DFT results

[N12] La2 Ni4 P3 in I-4m2, tetragonal: mean density of states in a window of roughly ±0.2 eV centred on E_F = 0.286 states/eV per atom